We ran DFT-LDA on perovskite-type SrZrO<sub>3</sub> (pseudomorphic (001) layer, equibiaxial strain -2%, crystal symmetry P21/m, pseudocubic axis convention a ≤ b) (remark: not checked against measurements) and found that its lattice constant a is 3.974 Å, its lattice constant b is 3.974 Å, its lattice constant c is 4.121 Å, its volume per formula unit is 65.08 Å³, its mean bond angle at the anions that join octahedra is 153.3 degrees and its largest deviation of a cell angle from 90° is 0.4 degrees.

When Al-Zr divacancy in Al<sub>3</sub>Zr in Pm-3m is calculated with r²SCAN (remark: not checked against measurements; a lower path may exist), the migration volume is 5.6 Å³, the Vineyard attempt frequency is 84 THz and the magnitude of the saddle's imaginary frequency is 2.5 THz.